CuAl₇ (C2/m), neutral aluminum vacancy defect (Vac_Al) (site 3 of 4), 24-atom supercell by r²SCAN → avg. 1NN radial relaxation around the defect (+ outward, − inward) -0.032 Å, maximum change in position of a host atom 0.214 Å
BeGeAs2 (P3m1) by GGA-PBEsol → V/N 19.7 Å³ per atom
In₂AlGaTe₄ (P3m1) by r²SCAN+D3(BJ) → V/N 33.3 Å³ per atom
rhombohedral trinickel disulphide by GGA-PBEsol → DOS near EF (about ±0.2 eV) 0.415 states/eV per atom
Hf2AgCd (P4mm), under -1.5% of biaxial strain in the (001) plane by GGA-PBE → unit-cell edge length a 3.151 Å, lattice constant c 8.328 Å
LaZnSbO(100) (P4/nmm), 8.4 Å thick film by HSEsol → electron affinity 2.19 eV
fcc elemental cadmium(111), 22.7 Å thick film by GGA-PBEsol → ⟨dNN⟩ 3.066 Å, film thickness t from the outermost nuclear positions 20.14 Å, shortest interatomic distance 3.054 Å
Cd₂SSe (P3m1), neutral selenium vacancy defect (Vac_Se) (site 3 of 3), 36-atom supercell by GGA-PBEsol → avg. 1NN radial relaxation around the defect (+ outward, − inward) -0.520 Å, maximum change in position of a host atom 0.605 Å